We ran PBE0-D3(BJ)//ωB97X-D3(BJ) on the gas-phase DI channel e⁻ + MoBr(CO)3 → 2e⁻ + Mo(CO)3⁺ + Br (remark: not checked against measurements) and found that its 0 K thermochemical threshold energy is 11.13 eV.
We ran B2GP-PLYP-D3(BJ)//ωB97X-D3(BJ) on the gas-phase dissociative ionization e⁻ + ScCl3(NH3) → ScCl3 + NH3⁺ + 2 e⁻ (remark: not checked against measurements) and found that its 0 K thermochemical threshold energy is 11.67 eV.